{"compound": "tetragonal CaGeAs₂", "space_group": "I4̄2d, No. 122", "method": "OFR2", "calculated min. direct gap [eV]": 0.973}
{"compound": "Y2C3N6", "space_group": "R-3c", "method": "DFT-HSE06", "calculated min. direct gap [eV]": 5.372}